{"formula": "Fe segregant at the O-terminated Mo(110)/SiO2(0001) coincidence interface (SiO2 as α-quartz)", "case": "most open Mo site substituted (one solute per 1.19 nm²), 17:6 commensurate cells, misorientation 4.7°, SiO2 strains -0.9% and -4.3%", "xc": "r2SCAN meta-GGA", "remark": "not checked against measurements; an idealized interface, with no sites tried inside the SiO2; the partner has distorted", "segregation energy relative to a substitutional site in bulk Mo (negative = favorable segregation) [eV]": 0.11}